First-principles data

| Formula | Space group | System | Functional | Remark | E_form at the VBM (q = +2) [eV] | E_form at the VBM (q = +1) [eV] | E_form at the VBM (q = 0) [eV] | E_form at the VBM (q = -1) [eV] |
|---|---|---|---|---|---|---|---|---|
| AlZn2O2N | Cmc2_1 | substitutional cobalt on the zinc site, in equilibrium with the host's decomposition products | r2SCAN with HSE06 band edges | further charges may be stable | 0.35 | 0.48 | 1.76 | 6.00 |